Simulation summary

formula, case, functional, remark, shortest nonbonded distance from N of the adsorbed species to O of the substrate surface [angstrom], largest Δd(N-N) on adsorption [angstrom]
N2/a-SiO2 with 4.1 surface Si-CH3 groups per nm², "coverage 0.69 per nm², intact", r2SCAN+rVV10, "one small patch, and a learned potential made the glass", 3.16, 0.001